Computed values

## monoclinic HfO2 (-111) surface after fluorination (18.3 × 10¹⁴ F atoms/cm²), surface Hf atom (bonded to 4 F and 4 O; 2.2 Å below the adsorbate-free surface's top heavy atom; one of 2 alike) beside intact adsorbed TiCl4, adsorbed at an areal density of 0.76/nm²
PBEsol ΔSCF on r2SCAN+rVV10 geometries results
remark: its lab check passed, but had no case like this; the surface is metastable, as it has a lower form; partly dissociated, with a bond stretched by over 18%; a bond of the surface opens; less sure for a transition metal in a compound
core-level Hf 4f7/2 binding-energy shift (relative to the substrate's own line): 0.91 eV